Compound, Space group, System, Functional, Remark, CO2 dissociation TS energy (r2SCAN) [eV]
zinc-blende GaSb, F-43m, (110) surface, DFT (r2SCAN), "on (110), next to Ga, at a higher saddle than the lowest, with the bond at 1.30 Å", 1.95